HSE06+D3(BJ) predicts that Nb2ZrSeTe5 (P3m1) has a D(E) averaged from about 0.2 eV below to about 0.2 eV above EF of 0.440 states/eV per atom.
v2-sregTM gives tetragonal intermetallic MoMnIr2 (P4/mmm, tetragonal) (remark: doubtful) a D(E) averaged from about 0.2 eV below to about 0.2 eV above EF of 0.548 states/eV per atom, a Fermi-surface average of vF of 5.192 10⁵ m/s, a degree of spin polarisation around EF of -15.57 % and a maximum local spin moment of 2.032 μB.
HSEsol predicts that trigonal titanium nickel silicide Ti2Ni12Si7 (P-3, trigonal) has a D(E) averaged from about 0.4 eV below to about 0.4 eV above EF of 0.395 states/eV per atom.
PET-OMat-S (machine-learned potential) predicts that tetragonal intermetallic Ta2CoCu (I4/mmm, tetragonal) has a second-order elastic constant C44 of 91.58 GPa and a Poisson's ratio νH in the Hill approximation of 0.356.
optB88-vdW gives trigonal Hg3PbSSe3 (P3m1, trigonal) a formation energy of -0.17 eV atom⁻¹.
PBEsol+DMFT gives cubic strontium niobium sulfide SrNbS3 (Pm-3m, cubic) a largest screened d-shell local moment in the paramagnetic phase of 0.128 μB, a maximum short-time (τ = 0) d-shell moment of 1.707 μB and a quasiparticle mass enhancement 1/Z of 1.124.
PBEsol predicts that hexagonal intermetallic Ti6SnBi2 (P-62m, hexagonal) has a bulk modulus B0 of 111 GPa.
PET-OMat-S (machine-learned potential) gives orthorhombic tungsten manganese aluminum boride WMn2AlB4 (Pmmm, orthorhombic) a formation energy of -0.36 eV atom⁻¹.
DD-RSH-CAM predicts that orthorhombic Cl6NS2Sb (Immm, orthorhombic) (at a pressure of 2 GPa) has a theoretical band gap of 3.48 eV.
PBEsol gives tetragonal intermetallic Ru2Al3 (I4/mmm, tetragonal) (uniaxial strain ∥ [100]: -1.5%) (remark: doubtful: the average over energy may be far from the value at the Fermi level itself, and can even change the other way) a D(E) averaged from about 0.2 eV below to about 0.2 eV above EF of 0.280 states/eV per atom.
OFR2 gives trigonal lanthanum gallium nitride LaGaN2 (P3_121, trigonal) an electron effective mass of 0.83 m0.
r2SCAN-L gives InGa5P3Sb3 (P3m1) a formation energy of -0.23 eV atom⁻¹.
PBEsol gives tetragonal intermetallic Hf2Rh3 (I4/mmm, tetragonal) a formation energy of -0.79 eV atom⁻¹.
LC-ωPBE gives α-SSn (Pnma, orthorhombic) a theoretical band gap of 5.37 eV. As measured, SSn (Pnma) has a band gap of 1.08 eV (300 K, optical absorption).
HSE06 gives orthorhombic intermetallic BaCa2Hg4 (Immm, orthorhombic) a theoretical band gap of 0.00 eV.
r2SCAN+rVV10 predicts that monoclinic niobium titanium platinum sulfide NbTiPt2S8 (C2/m, monoclinic) has a volume per atom of 19.4 Å3/atom.
optB88-vdW predicts that Ba2AlP2 (Cmc21) (remark: doubtful: it includes the strain energy of another functional's geometry) has a formation energy of -1.03 eV atom⁻¹.
PBEsol predicts that tetragonal La2NP (P4/nmm, tetragonal) (remark: without LO-TO splitting) has a top zone-centre optical mode of 537 1/cm.
LAK gives orthorhombic Al2GaHf3Ir2Pd (Amm2, orthorhombic) a D(E) averaged from about 0.2 eV below to about 0.2 eV above EF of 0.194 states/eV per atom.
HSE12 gives orthorhombic intermetallic MgTiAg4 (Cmmm, orthorhombic) (uniaxial strain ∥ [100]: +1.5%) a theoretical band gap of 0.00 eV.
PBE0 predicts that tetragonal OSb2Yb4 (I4/mmm, tetragonal) (same cell size and shape as Yb4As2O) (remark: 4f levels left out) has a theoretical minimum direct band gap of 1.818 eV and a median energy of optical transitions of 5.110 eV.
r2SCAN predicts that orthorhombic tungsten aluminum oxide WAlO4 (Pmmm, orthorhombic) has a formation energy of -2.49 eV atom⁻¹.
PBEsol+DMFT gives tetragonal intermetallic Hf5Mn4Cu (P4/mmm, tetragonal) a largest screened d-shell local moment in the paramagnetic phase of 0.780 μB, a maximum short-time (τ = 0) d-shell moment of 2.035 μB and a quasiparticle mass enhancement 1/Z of 1.462.
LDA predicts that IrSb (Fm-3m) has a volume per atom of 18.9 Å3/atom.